Q: What does BEEF-vdW give for marcasite iron ditelluride?
A: The formation energy is -0.09 eV/atom.
Experimentally, it has a formation enthalpy of -17.2 kcal/mol (298 K).

Q: What does vdW-DF-cx give for PtS (space group P42/mmc)?
A: The a-axis lattice constant is 3.476 Å and the c-axis length is 6.118 Å.
Measurements on PtS (P42/mmc) find a = 3.47, c = 6.11 Å (cooperite, 298 K, X-ray diffraction).

Q: What does DFT-HSE06 give for inverse spinel cobalt gallate (space group Imma) (r2SCAN+U relaxed structure)?
A: The calculated band gap is 2.62 eV.
In experiments on CoGa2O4 (Fd-3m), the optical gap is 3.55 eV (single crystal, melt-grown bulk, ellipsometry).

Q: What does DFT-r2SCAN give for half-Heusler zirconium nickel stannide (space group F-43m)?
A: The cohesive energy per atom is 5.26 eV/atom.